DFT results

RPBE at r2SCAN's lattice predicts that C replacing Al in alpha-Al₂O₃ (charge state -1, C3 symmetry) (remark: further local modes may be missing) has a mean distance from C to 3 O neighbours (for the defect's C) of 1.505 Å.